First-principles data

Task: estimate the r²SCAN+rVV10 result for CuZn(110) on Y2Si2O7(111) (thortveitite structure) (remark: this method failed a lab check: a work of adhesion's change between two substrates).
Answer: reversible work per unit area to separate the interface into two free surfaces 0.72 J m⁻², interfacial work of adhesion (bounded above by 2γ of the metal) 0.72 J m⁻² and Young's contact angle 124 °